Calculated properties

r2SCAN predicts that amorphous Ta0.53Al0.47Ox (remark: a learned potential made the glass) has a dielectric constant κ (static) of 12.5. r2SCAN gives amorphous Se0.46Sb0.27Ge0.15Si0.12 (remark: a learned potential made the glass) a dielectric constant κ (static) of 14.6. r2SCAN predicts that amorphous La0.35Al0.34Sr0.31Ox (remark: a learned potential made the glass) has a dielectric constant κ (static) of 16.4. r2SCAN predicts that amorphous Ta0.54Nb0.36Si0.1Ox (remark: a learned potential made the glass) has a dielectric constant κ (static) of 17.2. r2SCAN predicts that amorphous Al0.42Te0.58Ox (remark: a learned potential made the glass) has a dielectric constant κ (static) of 12.5. r2SCAN gives amorphous hafnium zirconium oxide (Hf0.6Zr0.4O2) (remark: a learned potential made the glass) a dielectric constant κ (static) of 21.4. r2SCAN gives amorphous silicon magnesium oxynitride (Si0.93Mg0.07O0.965N0.643) (remark: a learned potential made the glass) a dielectric constant κ (static) of 5.93. r2SCAN predicts that amorphous Hf0.27Ta0.27Zr0.24Si0.22Ox (remark: a learned potential made the glass) has a dielectric constant κ (static) of 15.6.